Calculated properties

Crystal & Case & Method & Remark & Result \\
\hline
m-HfO₂ & In at the Hf position neighboring a Cu interstitial defect (In_Hf–Cuᵢ), charge +1, spin 1/2, about C1 symmetry, nucleus: O with 1 Cu at 1.93 Å and 3 Hf at 2.15 to 2.21 Å, 1.93 Å from the atom with the most spin & HSE06 & - & ¹⁷O A-tensor eigenvalue of smallest magnitude -24.7 MHz; principal component of A(¹⁷O) with the second-largest magnitude -24.9 MHz; ¹⁷O HFC principal value Aii (greatest in magnitude) -72.1 MHz; core spin-polarisation contribution to A_iso(¹⁷O) 12.4 MHz \\
In–O bond cleavage in In(OH)₂(H₂O)-OIn(OH)₂(H₂O) (a cluster model of In₂O₃) by Cl⁻ in aqueous solution & 1 M etchant, 3 more waters treated explicitly, bond from the metal to the incoming group forms first & ωB97M-V/C-PCM//B3LYP-D4 & this method missed its lab check; a structure keeps a stray imaginary mode; includes the metal's uptake of water; the metal may hold too few waters; forms with a further bridge, which can be much lower, were left out & G_rel of the product complex (25 °C, reference: infinitely separated reactants) -55.9 kJ mol⁻¹ \\
Ge–Si bond-breaking reaction in the etching of SiGe by aqueous HF₂⁻ with NH₄⁺, modeled by the GeH(SiH₃)₂-SiH₃ cluster & explicit solvation by 3 extra waters, 1 molar etchant in preassociated form, direct channel, not via an adduct & ωB97M-V/SMD//B3LYP-D4 & this method missed its lab check & Gibbs free energy of association of the separated reactants into the reactant complex at 25 °C 25.9 kJ mol⁻¹; ΔG(separated reactants → TS, 25 °C) for concerted Ge–F formation, Ge–Si cleavage and H transfer 175.0 kJ mol⁻¹; G_rel of the product complex (25 °C, reference: infinitely separated reactants) 21.5 kJ mol⁻¹ \\
amorphous phase of In-Ga-Zn-O with 1:4:1 cation stoichiometry & O atom (of a hydroxyl; neighbours Ga at 2.08 Å (which has 5 O), In at 2.18 Å (5 O), In at 2.38 Å (6 O); H at 0.989 Å; 0.99 Å from the defect) at interstitial H (charge +1; as a hydroxyl; nearest metals Ga at 2.4 Å, Zn at 2.5 Å, In at 2.6 Å, In at 2.8 Å and Zn at 3.4 Å) & r2SCAN with a full core hole & such values missed their lab check; a learned potential made the glass & defect-induced shift of the same atom's O K-edge onset 2.11 eV; ΔE_centroid (O K-edge XAS, relative to the same atom without the defect) 0.82 eV \\